When a free-standing 2D crystal of Ga6Te2Se3S in No. 8 (1 layer) is calculated with revTPSS (remark: doubtful), the electron affinity is 3.7 eV.

When the (110) surface of CuAsO4 in I41md (4.5 Å film) is calculated with r2SCAN, the electron affinity is 7.4 eV.

When a (010) film of RbAg2Cl3 (about 8 Å thick (on the ordered crystal's own axes), with Na for the outermost Ag) is calculated with r2SCAN, the electron affinity is 2.1 eV.

When the (110) surface of SbPS4 in C2221 (10.9 Å film) is calculated with PBEsol (remark: doubtful: the cells may differ in a second way, such as a distortion that only some of them made, so their differences needn't come from the stated change), the electron affinity is 4.3 eV.

When BiAlO3(001) surface in No. 54 (19.6 Å film) is calculated with PBEsol, the electron affinity is 4.0 eV.

We ran TASK on a free-standing 2D crystal of InSbS in No. 8 (1 layer) (remark: doubtful) and found that its electron affinity is 4.9 eV.

We ran HISS on the (100) surface of Rb2NiBr5 in I4mm (18.6 Å film) and found that its electron affinity is 6.2 eV.

We ran r2SCAN on Al4PAs2Sb(100) surface in No. 121 (5.7 Å film) and found that its electron affinity is 4.8 eV.